Calculated properties

Formula & Space group & Case & Method & Result & experiment \\
\hline
CdSiP2 & I-42d & - & AM05 & K0 81 GPa & bulk modulus 97 GPa (chalcopyrite) \\
monoclinic tungsten(IV) oxide & P2_1/c & - & DFT-HSE06 & heat of formation -1.9 eV per atom & formation enthalpy -2.037 eV/atom (monoclinic, 298 K) \\
cubic dimagnesium silicide & - & r2SCAN-optimized structure & CAM-B3LYP & computed band gap 3.0 eV & band gap 0.77 eV (antifluorite, 0 K, indirect) \\
NaYTe4O10 & P4_2/nbc & - & r²SCAN+rVV10 & heat of formation -1.7 eV per atom & - \\